First-principles data

r2SCAN on r2SCAN+rVV10 geometries gives an F atom (in F5W; bonded to W, and to La of the surface) of the adsorbed product of the step O-H* + WF6 → O-WF5* + HF on hydroxylated hexagonal La2O3(0001) (10.0 OH/nm²) (coverage 0.83 per nm²) (remark: one of several forms of this termination; the surface is metastable, as it has a lower form; the product may have lower forms; a little less sure, as it converged slowly) a F Bader charge (core-hole state, incl. hole charge) of -0.03 e and a Bader electrons gained by the adsorbate upon core-hole creation (overestimates the charge transfer) of 0.21. r2SCAN on r2SCAN+rVV10 geometries predicts that a surface F atom (bonded to Hf; 0.5 Å below the adsorbate-free surface's top heavy atom; one of 2 alike) beside intact adsorbed CoCp(CO)2 on surface-fluorinated (-111)-oriented monoclinic HfO2 (fluorine areal density 18.3 nm⁻²) (coverage 0.76 per nm²) (remark: the surface is metastable, as it has a lower form; a bond of the surface opens; less sure, as electrons probably drifted into a level that the hole pulls down) has a F Bader charge (core-hole state, incl. hole charge) of 0.04 e.